First-principles data

Fe5Ga2Ge (I4/mmm, no. 139) by SevenNet-0 (machine-learned potential) → E_f -0.1 eV per atom
VAg2 (Immm, no. 71) by PBEsol+SOC (remark: not the ground state; doubtful) → calculated band gap Eg 0.0 eV
Ba3Al2GeSi (C2/m, no. 12) by optPBE-vdW → V/N 32 A^3/atom
ordered GaP0.6As0.4 (C2, no. 5), -1% biaxial strain in the (010) plane by GFN1-xTB (tight binding) → V/N 23 A^3/atom
SrPb2SnTe3S (Pm, no. 6), +1% uniaxial strain along [100] by LAK → calculated band gap Eg 1.0 eV
CaAg2SnS4 (I222) by DFT-HSE06 → V/N 24 A^3/atom
K4Cd4As2BiSb (I4mm, no. 107) by HSEsol → calculated band gap Eg 0.5 eV
Sr2Ir2Al7Cd (P2/m, no. 10) by DFT-PBEsol (remark: without LO-TO splitting) → highest-frequency Γ mode without LO–TO splitting 467 cm⁻¹
Hf4CuNi3Ge8 (I-42m) by DFT-r2SCAN → mass per unit volume 10.08 g/cm³, mean nearest-neighbour distance 2.555 angstrom, cell length a 5.356 angstrom, c 17.63 angstrom, average Ni-site bond length (8 nearest neighbors) 2.530 angstrom
Li4TiS4 (I-42m, no. 121) by DFT-PBEsol → V/N 20 A^3/atom
Nb5Ir (Cmmm, no. 65), at 4 GPa by DFT-r2SCAN → V/N 17 A^3/atom
Mg2SnHgSe4 (C2/m, no. 12) by MS1 (remark: doubtful: it includes the strain energy of another functional's geometry) → E_f -0.7 eV per atom
ZnRuPd6 (P4/mmm) by DFT-r2SCAN (remark: doubtful: the run may have ended in a false, metastable or unconverged electronic or spin state) → magnetic moment per atom 0.0 μB/atom
Li2SiSe3 (Cc, no. 9) by AK13 (remark: doubtful) → orientationally averaged effective hole mass (harmonic average) 2.143 mₑ
sulfur (Cmcm, no. 63), at 1.5 GPa by HSE06+D3 → calculated band gap Eg 1.8 eV [observed: S (Fddd) at ambient pressure: band gap 2.5 eV]
lithium aluminum oxide (P63/mmc, no. 194), at 12 GPa by GLLB-SC → orientationally averaged effective hole mass (harmonic average) 1.397 mₑ